* LaHfTaO₆ (space group P3̄1c), 600 K: DFT-r2SCAN lattice thermal conductivity along the a axis within a single 100 nm grain 2.4 W m⁻¹ K⁻¹, phonon thermal conductivity in the b direction inside one 100 nm grain 2.4 W m⁻¹ K⁻¹, lattice thermal conductivity κ_L of an individual 100 nm crystallite along the c axis 1.8 W m⁻¹ K⁻¹